First-principles data

formula & space group & system & functional & remark & result \\
\hline
MnBi(10$\bar{1}$0) slab & P6$_{3}$/mmc & thickness t = 3.7 Å & DFT (PBEsol) & - & WF 4.12 eV \\
Al3InP2Sb2 & Cm & - & PBE0 & doubtful: it includes the strain energy of another functional's geometry & mixing enthalpy with respect to Cm In$_{2}$PSb and Cm Al$_{2}$PSb 6.993 meV atom⁻¹ \\
NiCu2Li & P4/mmm & Ga substituting for Li, 1 in 8 & DFT (PBE) & doubtful: it includes the strain energy of another functional's geometry & substitution energy -0.94 eV \\
Mg$_{5}$Pb & R32 & neutral Mg vacancy (VMg) (next to 9 Mg and 3 Pb), 24-atom supercell & PBE+D3(BJ) & doubtful & DOS near E$_{F}$ (about ±0.4 eV) 0.446 states/eV per atom \\
Ca$_{2}$Mg$_{4}$AsBi$_{3}$ & P3m1 & neutral Bi vacancy (VBi) (site 3 of 3), 30-atom supercell & HSEsol & - & theoretical energy separation between the highest filled and lowest empty states 0.000 eV; maximum site-projected spin moment 0.027 μ_B \\
YRu3B2 & P6/mmm & Ti substituting for Y, 1 in 6 & PET-OMat-S (machine-learned potential) & - & substitution energy 0.62 eV \\
GaAl$_{2}$BAs$_{4}$ & Pm & neutral As vacancy (VAs) (site 2 of 4), 32-atom host supercell, chemical potentials taken from the elemental phases & MACE-MPA-0 (machine-learned potential) & - & formation enthalpy 2.74 eV \\
SiCO4 & C2221 & (110) surface, 4.4 Å film & DFT (PBE) & doubtful: it includes the strain energy of another functional's geometry & surface formation energy 0.52 J/m2 \\
Ga$_{4}$TeSe$_{2}$S & P3m1 & Pb on the Ga site (PbGa) (site 2 of 4), on 1 of 16 sublattice sites & PBE+D3(BJ) & doubtful: the moment doesn't fit the electron count, so bands are partly filled on this k-mesh & M$_{tot}$ per cell 0.724 μ_B; maximum site-projected spin moment 0.077 μ_B \\
Sn$_{3}$SSe$_{5}$ & R3 & ultrathin sheet, layer number N = 1 & PBE+D3(BJ) & - & enthalpy of formation -0.31 eV atom⁻¹ \\
MgSiO$_{3}$ perovskite & - & neutral Si vacancy (VSi), 40-atom supercell & DFT-LDA & - & average outward breathing displacement of the defect's nearest neighbours 0.153 Å; max. displacement of host atoms 0.297 Å \\
InSbTe$_{3}$ & - & Pb on the Sb site (PbSb) in a sheet, doped with 25% lead & PBE+D3(BJ) & doubtful & WF 4.96 eV \\